DFT results

r2SCAN+D3(BJ) run on Sb2Se2Te in R-3m, no. 166, [11-20]–[0001] shear strain: +4.5% finished: energy relative to the unstrained structure = 3.871 meV atom⁻¹, stress in shear = 0.926 GPa
r2SCAN run on W2SrBa2O9 in R-3m, no. 166, [1-100]–[0001] shear strain: +1.12% finished: energy relative to the unstrained structure = 0.300 meV atom⁻¹, stress in shear = 0.625 GPa
vdW-DF-C09 run on KTaO3 in Pm-3m, -1.2% uniaxial strain along [001] finished: energy relative to the unstrained structure = 2.689 meV atom⁻¹, axial stress under uniaxial loading (tensile positive) = -5.785 GPa
r2SCAN run on In3AlAs2Sb2 in P3m1, -2% uniaxial strain along [0001] finished: energy relative to the unstrained structure = 3.780 meV atom⁻¹, axial stress under uniaxial loading (tensile positive) = -1.984 GPa
r2SCAN run on Al3GaAs3Sb in Cm, no. 8, -1.5% biaxial strain in (100), no Poisson relaxation finished: energy relative to the unstrained structure = 6.186 meV atom⁻¹, mean in-plane stress σ_∥ (positive = tensile) = -2.806 GPa
r2SCAN run on SnBe2GeP4 in I-4, no. 82, ε_biax = -1.5% in the (001) plane finished: energy relative to the unstrained structure = 4.360 meV atom⁻¹, mean in-plane stress σ_∥ (positive = tensile) = -2.550 GPa
CHGNet 0.3.0 (machine-learned potential) run on Pd2La2O5 in P42/m, no. 84, [001]–[110] shear strain: +3% finished: energy relative to the unstrained structure = 0.505 meV atom⁻¹, stress in shear = 0.417 GPa
r2SCAN run on R-niobium(V) oxide, +2% [010] uniaxial strain finished: energy relative to the unstrained structure = 3.815 meV atom⁻¹, axial stress under uniaxial loading (tensile positive) = 4.422 GPa